According to r2SCAN+rVV10, ZrCl₄ adsorbed on a bare ZrN(100) slab (molecular adsorbate, areal density 0.73 nm⁻²) has a net Bader charge on the adsorbate of -1.11 e and a work function change on adsorption of 0.97 eV.
At the rev-vdW-DF2 level, the band of the bend of OH bonded to Si (mixed with the Si-O stretch of OH bonded to Si; motion of the slab's own bonds; one mode per cell) at the reacting site before the step O-H* + Ir(MeCp)(chd) → O-Ir(chd)* + MeCpH (chd = 1,3-cyclohexadiene) on hydroxylated α-cristobalite SiO₂(101) (single silanols, 4.9 OH/nm²) (slab model with a cell area of 1.6 nm²) (remark: not checked against measurements) shows an infrared intensity (per cell, field normal to the surface) of 5.8 km/mol.
According to HSE06 ΔSCF on r2SCAN geometries, a Ga atom (with a share of the trapped electrons; neighbours O at 1.85, 1.86 and 2.13 Å; nearest metal Ga at 2.41 Å; 2.76 Å from the defect) at interstitial H (charge -1; as a hydroxyl; nearest metals Zn at 2.2 Å, Zn at 2.5 Å, Ga at 2.7 Å, Ga at 2.8 Å and Ga at 3.0 Å) in amorphous Ga-Zn mixed oxide with a molar Ga-to-Zn ratio of 1:1 (remark: not checked against measurements; a learned potential made the glass; metals trap two of the electrons; without the cell's charged background, about 0.2 eV higher per unit of positive charge) has a core-level Ga 2p binding-energy shift (relative to its element's mean in the defect-free film) of -0.77 eV.
At the RPBE on r2SCAN geometries level, Bi diffusion by exchange with a vacancy in niobium diboride (NbB₂) (P6/mmm, hexagonal) (Nb-site substitutional–vacancy pair, vacancy also on the Nb site) (remark: not checked against measurements) shows a solute-vacancy binding energy (positive if they attract) of 0.36 eV.
At the r²SCAN level, a Zr–F defect pair (Zr_La–F_O) in A-type lanthanum oxide (charge 0, on the O site with 6 La at 2.73 Å, atom: F with 5 La at 2.62 to 2.91 Å, 6 O at 2.95 to 3.20 Å and 1 Zr at 3.34 Å, part of the defect) shows a Bader charge of F (ground state) of -0.86 e.
According to GGA-PBEsol, layered hexagonal AlN alloyed with Sr and Si (4.17% and 4.17% of the cation sublattice, respectively), flat layers imposed (fully relaxed, single Al₄₄Sr₂Si₂N₄₈ SQS) (remark: not checked against measurements) has an energy relative to the wurtzite phase of 241.4 meV per formula unit.
At the r2SCAN on r2SCAN+rVV10 geometries level, a C atom (in CH3; bonded to 3 H, and to Al of the surface) of reacted SiMe3(NHSiMe3) (split into C5H16NSi2 (on Al and N) and CH3 (on Al)) on clean AlN(101̄0) (coverage 0.59 × 10¹⁴ cm⁻²) (remark: other products may be lower) shows a Bader charge of C (ground state) of -0.72 e, a Bader charge of C (with the core hole, counting its charge) of -1.38 e and an adsorbate's gain of Bader electrons with the core hole (which overstates the charge transfer) of 0.18.
According to r²SCAN, an O atom (bonded to 3 In and 1 Ga; 3.44 Å from the defect) at an O vacancy (charge +2; the missing O was bonded to 3 In and 1 Ga; nearest metals In at 2.1 Å, Ga at 2.4 Å, In at 2.5 Å, In at 2.7 Å and Ga at 3.3 Å) in amorphous In-Ga mixed oxide with a molar In-to-Ga ratio of 3:1 (remark: not checked against measurements; a learned potential made the glass; without the cell's charged background, about 0.2 eV higher per unit of positive charge; with the core hole its sign may differ) has an initial-state O 1s binding-energy shift (relative to its element's mean in the defect-free film) of 0.31 eV and an initial-state O 1s binding-energy shift (relative to the same atom without the defect) of 0.17 eV.
According to rev-vdW-DF2, the reaction NiCp(NO)* → Ni(NO)* + (Cp)* on Ni-terminated δ-Ni2Si(100) (axes b < a < c) precovered with 5.7 CH3 per nm² (periodic surface cell of 1.05 square nanometres) (remark: this method missed its lab check on clean surfaces' barriers; the layer rearranges into a higher form than its reference, and a lower one may exist) has an activation barrier from the adsorbed reactant of 1.51 eV and an energy of the transition state relative to the gas-phase reactant of 0.05 eV.
According to LAK on r2SCAN geometries, an O atom (bonded to 2 In and 1 Zn; to 3 In and 1 Zn without the defect; 3.27 Å from the defect) at interstitial H (charge -1; as a hydroxyl; nearest metals Zn at 2.4 Å, Zn at 2.5 Å, Ga at 2.5 Å, In at 2.8 Å and Ga at 3.0 Å) in amorphous In-Ga-Zn oxide (In:Ga:Zn = 2:1:3) (remark: such values missed their lab check; a learned potential made the glass; metals trap two of the electrons, and in HSE06 such forms are almost never as stable as charge +1; includes a lasting rearrangement of the glass) has a quadrupole coupling C_Q of ¹⁷O of 3.69 MHz.
At the one-shot HSE06 on r2SCAN+rVV10 orbitals and geometries level, a free-standing (101) film of 8 cation layers cut from polar orthorhombic (Pca21) ZrO2 (polar axis c, at +1.5% biaxial strain, bare) (remark: not checked against measurements; it may have no barrier to the lower form; only metastable; the k-mesh can miss a band edge) shows an electron affinity (from the bulk band edge, polarization's positive face) of 1.23 eV.
At the RPBE//rev-vdW-DF2 level, the surface dissociation step H₂(ad) → 2 H(ad) on rhodium(211) with a pre-existing chlorine coverage of 5.6 atoms per nm² (periodic surface cell of 1.07 square nanometres) (remark: not checked against measurements) shows a reaction energy (each species adsorbed separately) of -0.44 eV.